Simulation summary

At the DFT-LDA level, the (010) surface of In2Sn5 in Immm (11.2 Å film) (remark: doubtful: it includes the strain energy of another functional's geometry) shows a surface energy of 0.53 J/m2.